We ran optB88-vdW//r²SCAN+rVV10 on the reaction C4H7O2* + H2 → nPrCOOH + H* at a full inhibitor layer of butanoic acid (bound by nPrCOOH → C4H7O2* + ½ H2; 5.6 per nm²) on clean TiN(100) (lateral cell area: 1.78 nm²) (remark: r2SCAN+rVV10 missed its lab check on layers' densities and losses; other bonds change too) and found that its activation barrier from the adsorbed state is 2.58 eV, its E_TS relative to the separated reactants is 2.50 eV, its reaction energy to the adsorbed products, relative to the separated reactants is 1.35 eV, its reaction energy between isolated reactants and isolated products is 2.93 eV and its energy of desorption of the volatile product is 1.58 eV.
When the reaction Hf(OtBu)4 → Hf(OtBu)3* + OtBu* (Hf(OtBu)4 = tetrakis(tert-butoxo)hafnium) on bare amorphous HfO2 (1.19 nm² cell) is calculated with rev-vdW-DF2//r²SCAN+rVV10 (remark: r2SCAN+rVV10 missed its lab check on barriers; crowded by its periodic images; one patch of a glass that a learned potential made), the activation barrier from the adsorbed state is 0.44 eV and the E_TS relative to the separated reactants is -2.54 eV.